{"compound": "P substituting for Co at the Σ9 (221)[1-10] symmetric tilt grain boundary in fluorite CoSi2", "system": "one solute atom per 1.27 nm²", "method": "RPBE", "remark": "not checked against measurements", "segregation energy from a substitutional site in bulk CoSi2 (negative if bound) (most stable site) [eV]": 0.00}